PbRu$_3$Fe$_2$Y$_{12}$ (space group Immm) by r2SCAN => density ρ 6.08 g/cm3, formation energy with respect to competing phases 50 meV atom⁻¹, atomization energy per atom 4.73 eV per atom, Fermi-level density of states 0.80 per eV per atom